Calculated properties

* O_i defect in amorphous In-Ga-Zn oxide, cation ratio In:Ga:Zn = 4:1:1, local structure when q = 0: peroxide unit, one O bound to Zn/In/In at 2.01/2.21/2.65 Å, the other to In/In at 2.20/2.26 Å: r2SCAN meta-GGA (remark: a learned potential made the glass; not checked against measurements, and a related check on crystals missed; a single hole may be bound too weakly; one site in one model; includes a lasting rearrangement of the glass) effective correlation energy U -0.55 eV
* O_i in low-density a-InGaZnO$_{4}$ (ρ = 5.24 g/cm³), site whose relaxed geometry at charge 0 is a peroxide anion, cation neighbors In at 2.14 and 2.15 Å for one O, Zn at 2.04 Å and In at 2.28 Å for its partner: DD-PBE0 (remark: a learned potential made the glass; not checked against measurements, and a related check on crystals missed; a single hole may be bound too weakly; one site in one model; includes a lasting rearrangement of the glass) effective correlation energy U -1.04 eV
* interstitial O$_{2}$ molecule in a-GaZnO with Ga:Zn = 1:1, adjacent to a void, where the charge 0 state is a triplet O$_{2}$ molecule with one O bound to Zn (2.39 Å) and one bound to no metal: HISS (remark: a learned potential made the glass; not checked against measurements, and a related check on crystals missed; one site in one model) effective correlation energy U 0.72 eV
* O vacancy near the interface of Hf$_{0.5}$Zr$_{0.5}$O$_{2}$/SiO$_{2}$ on Si(001), 0.4 Å into the amorphous SiO2 from interface 3, the second interface of SiO2 with Hf0.5Zr0.5O2, at a site bonded to 1 Hf + 1 Si + 1 Zr: TASK (remark: one site in one model; not converged with the cell's size; the same calculation in HSE06 missed its lab check) effective correlation energy U (charge +1) -2.01 eV
* molecular O$_{2}$ trapped interstitially in an amorphous In/Ga/Zn oxide, In:Ga:Zn = 4:2:3, at a site beside a void where it rests at charge 0 as a triplet O2 molecule, with O bonded to In at 2.51 Å, In at 2.64 Å, and O bonded to no metal: HSE06 hybrid DFT (remark: a learned potential made the glass; not checked against measurements, and a related check on crystals missed; one site in one model) effective correlation energy U 0.59 eV
* nitrogen incorporated in place of oxygen in an amorphous In-Ga-O network (In-to-Ga ratio of 1 to 2), on a threefold-coordinated O site with Ga neighbors at 1.86, 1.87 and 2.06 Å in the pristine host: HSE06 hybrid DFT (remark: a learned potential made the glass; not checked against measurements, and a related check on crystals missed; a single hole may be bound too weakly; one site in one model) effective correlation energy U 0.19 eV
* nitrogen incorporated in place of oxygen in an amorphous Ga-Zn-O network (Ga-to-Zn ratio of 5 to 1), on a threefold-coordinated O site with Ga neighbors at 1.83, 1.86 and 1.93 Å in the pristine host: HSE06 (relaxed in HSE06) (remark: a learned potential made the glass; not checked against measurements, and a related check on crystals missed; one site in one model; includes a lasting rearrangement of the glass) effective correlation energy U 0.24 eV
* self-trapped holes (a peroxide at charge +2) in amorphous In-Ga-Zn oxide (In:Ga:Zn = 10:1:1), on atoms within a few Å of an O site at the top of the valence band, originally bonded to Ga at 1.89 Å, In at 2.10 Å, In at 2.25 Å, In at 2.38 Å: HSE06 (relaxed in HSE06) (remark: a learned potential made the glass; not checked against measurements, and a related check on crystals missed; one site in one model; includes a lasting rearrangement of the glass) effective correlation energy U -0.72 eV
* O_i defect in amorphous In-Ga-Zn oxide, cation ratio In:Ga:Zn = 3:1:1, site whose relaxed geometry at charge 0 is a peroxide anion, cation neighbors In at 2.11 and 2.11 Å for one O, Zn at 2.06 Å and In at 2.15 Å for its partner: r2SCAN meta-GGA (remark: a learned potential made the glass; not checked against measurements, and a related check on crystals missed; a single hole may be bound too weakly; one site in one model; a lower form of another sort isn't counted) effective correlation energy U -0.50 eV
* O_i defect in amorphous In-Ga-Zn oxide, cation ratio In:Ga:Zn = 1:1:2, site that forms a peroxide in charge state 0, with one O bonded to Ga at 1.97 and 2.05 Å and the other to Ga at 1.92 Å and Zn at 1.95 Å: HSE06 (relaxed in HSE06) (remark: a learned potential made the glass; not checked against measurements, and a related check on crystals missed; one site in one model; includes a lasting rearrangement of the glass) effective correlation energy U -0.84 eV
* self-trapped holes (a peroxide at charge +2) in amorphous In-Ga-Zn oxide (In:Ga:Zn = 2:1:1), on atoms within a few Å of an O site at the top of the valence band, originally bonded to Ga at 1.94 Å, Zn at 1.95 Å, In at 2.06 Å: HISS (remark: a learned potential made the glass; not checked against measurements, and a related check on crystals missed; a single hole may be bound too weakly; one site in one model) effective correlation energy U -0.88 eV
* N_O defect in a-In-Ga-Zn-O with a cation ratio of In:Ga:Zn = 3:2:1, on a host O site, original nearest neighbours Ga (1.85 Å), Ga (1.97 Å), In (2.25 Å) and In (2.63 Å): HISS (remark: a learned potential made the glass; not checked against measurements, and a related check on crystals missed; a single hole may be bound too weakly; one site in one model; includes a lasting rearrangement of the glass) effective correlation energy U 0.35 eV
* interstitial H near the interface of nitrided SiO2 on 4H-SiC(11-20), amorphous SiO$_{2}$ layer, 5.5 Å away from interface 1, bonded to 1 oxygen when the charge is +1 and to 1 silicon when it is -1: HSE06 hybrid DFT (remark: one site in one model; its depth differs with its charge; this method missed its lab check) effective correlation energy U (charge 0) -1.28 eV
* N on O's site in amorphous In-Zn oxide (In:Zn = 5:1), at an O site originally bonded to Zn at 1.87 Å, Zn at 1.91 Å, In at 2.03 Å: HISS (remark: a learned potential made the glass; not checked against measurements, and a related check on crystals missed; a single hole may be bound too weakly; one site in one model) effective correlation energy U 0.48 eV
* H_i in the interfacial region of Si$_{3}$N$_{4}$ on Si(001), 2.1 Å into the Si from interface 1, bonded to 1 Si at charge +1, bonded to 1 Si at charge -1: HSE06 hybrid DFT (remark: one site in one model; its depth differs with its charge; this method missed its lab check) effective correlation energy U (charge 0) 0.66 eV
* an O vacancy near the interface of GeO2 on Ge(001), 0.8 Å into the Ge from interface 2, at a site bonded to 2 Ge: r2SCAN meta-GGA (remark: one site in one model; not converged with the cell's size; the same calculation in HSE06 missed its lab check) effective correlation energy U (charge -1) 0.04 eV
* N_O defect in a-In-Ga-Zn-O with a cation ratio of In:Ga:Zn = 1:4:1, O site originally coordinated by two Ga at 1.81 and 1.91 Å and one In at 2.12 Å: HSE06 (relaxed in HSE06) (remark: a learned potential made the glass; not checked against measurements, and a related check on crystals missed; one site in one model) effective correlation energy U -0.25 eV
* self-trapped holes (a peroxide at charge +2) in amorphous Ga-Zn oxide (Ga:Zn = 2:1), on atoms within a few Å of an O site at the top of the valence band, originally bonded to Zn at 1.86 Å, Zn at 1.87 Å, Zn at 1.90 Å: HSE06 (relaxed in HSE06) (remark: a learned potential made the glass; not checked against measurements, and a related check on crystals missed; one site in one model) effective correlation energy U -0.20 eV
* an interstitial O2 molecule in amorphous In-Zn oxide (In:Zn = 2:1), at a site beside a void where it rests at charge 0 as a triplet O2 molecule, with O bonded to no metal, and O bonded to In at 2.56 Å: DD-PBE0 (remark: a learned potential made the glass; not checked against measurements, and a related check on crystals missed; one site in one model) effective correlation energy U -0.29 eV
* an O vacancy near the interface of Al2O3 on 4H-SiC(0001), 3.1 Å into the amorphous Al2O3 from interface 2, the C face, (000-1), of 4H-SiC against Al2O3, at a site bonded to 3 Al: HSE06 hybrid DFT (remark: one site in one model; a nearby site is lower; a lower state of another sort isn't counted; a lower structure may be missing; this method missed its lab check) effective correlation energy U (charge +1) 0.50 eV
* an O vacancy near the interface of amorphous Al2O3 on amorphous InGa3Zn2O8, 4.0 Å into the amorphous InGa3Zn2O8 from interface 1, at a site bonded to 2 Ga + 1 In: r2SCAN meta-GGA (remark: one site in one model; a nearby site is lower; a lower state of another sort isn't counted; not converged with the cell's size; a lower structure may be missing; the same calculation in HSE06 missed its lab check) effective correlation energy U (charge +1) -0.47 eV
* threefold-coordinated Ga atom with one dangling bond and three N neighbours, near the interface between Si$_{3}$N$_{4}$ and the polar faces of GaN, 0.6 Å inside GaN from interface 1, Si$_{3}$N$_{4}$/GaN on the (0001) Ga face: TASK (remark: one site in one model; the same calculation in HSE06 failed its lab check on Si and SiC) effective correlation energy U (charge 0) 0.76 eV
* Ge DB (Si3≡Ge•) near the relaxed-Si$_{0.75}$Ge$_{0.25}$(001)/SiO$_{2}$ interface, at a depth of 0.6 Å in the Si$_{0.75}$Ge$_{0.25}$ from interface 2: HISS (remark: one site in one model; the same calculation in HSE06 failed its lab check on Si and SiC) effective correlation energy U (charge 0) 1.16 eV
* amorphous indium gallium oxide (In:Ga = 3:1) with self-trapped holes forming a peroxide defect of charge +2, within a few Å of an O site at E$_{V}$, initial d(O–In) = 2.02, 2.05, 2.10 Å: HSE06 (relaxed in HSE06) (remark: a learned potential made the glass; not checked against measurements, and a related check on crystals missed; one site in one model) effective correlation energy U -0.79 eV
* interstitial O in amorphous In-Ga-Zn oxide (In:Ga:Zn = 1:3:2), at a site where it rests at charge 0 as a peroxide ion, with O bonded to Zn at 1.98 Å, Zn at 2.07 Å, and O bonded to Ga at 1.85 Å, Ga at 2.13 Å: HISS (remark: a learned potential made the glass; not checked against measurements, and a related check on crystals missed; a single hole may be bound too weakly; one site in one model; includes a lasting rearrangement of the glass) effective correlation energy U -0.77 eV
* silicon vacancy close to the Si(001)/Si$_{4}$O$_{5}$N$_{2}$ interface, 8.9 Å deep on the Si side of interface 2, 4 Si bonds at the site: HSE06 hybrid DFT (remark: one site in one model; a nearby site is lower; a lower state of another sort isn't counted; a broken-symmetry spin state; this method missed its lab check) effective correlation energy U (charge +1) 0.14 eV, effective correlation energy U (charge 0) 0.64 eV
* V_O near the Al$_{2}$O$_{3}$/GaN(0001) interface, depth 2.9 Å in a-Al$_{2}$O$_{3}$ from interface 2 with the N face (000$\bar{1}$) of GaN, site with 3 Al neighbours: HISS (remark: one site in one model; includes a wider rearrangement of the stack; a lower structure may be missing; the same calculation in HSE06 missed its lab check) effective correlation energy U (charge +1) -0.66 eV
* an interstitial O2 molecule in amorphous In-Zn oxide (In:Zn = 1:5), mean over sites beside voids: DD-PBE0 (remark: a learned potential made the glass; not checked against measurements, and a related check on crystals missed; the sites that gave a value needn't be typical) effective correlation energy U 0.66 eV
* H_i near the interfaces of HfO$_{2}$ with a SiO$_{2}$ interlayer on Si(110), 2.7 Å into the amorphous SiO2 from interface 4, the lower (110) face of Si against SiO2, bonded to 1 O at charge +1, bonded to 1 H at charge -1: HSE06 hybrid DFT (remark: one site in one model; the defect moves or rebonds away from this site; its depth differs with its charge; this method missed its lab check) effective correlation energy U (charge 0) -0.05 eV
* O interstitial near the amorphous Al$_{2}$O$_{3}$/amorphous InGaZnO$_{4}$ interface, amorphous InGaZnO$_{4}$ layer, 2.3 Å away from interface 1, bonded to 2 oxygen when the charge is +2, and to 2 gallium and 1 zinc when it is -2: r2SCAN meta-GGA (remark: one site in one model; includes a wider rearrangement of the stack; the defect moves or rebonds away from this site; not converged with the cell's size; the same calculation in HSE06 missed its lab check) effective correlation energy U (charge -1) 0.00 eV
* H_i in the interfacial region of SiO$_{2}$ on Si(110), amorphous SiO$_{2}$ layer, 5.2 Å away from interface 2, bonded to 1 oxygen when the charge is +1 and to 1 silicon when it is -1: r2SCAN meta-GGA (remark: one site in one model; a lower state of another sort isn't counted; the same calculation in HSE06 missed its lab check) effective correlation energy U (charge 0) -0.92 eV
* nitrogen incorporated in place of oxygen in an amorphous In-Zn-O network (In-to-Zn ratio of 1 to 2), on a host O site, original nearest neighbours Zn (1.96 Å), Zn (2.03 Å), In (2.06 Å) and In (2.46 Å): HSE06 hybrid DFT (remark: a learned potential made the glass; not checked against measurements, and a related check on crystals missed; a single hole may be bound too weakly; one site in one model) effective correlation energy U -0.22 eV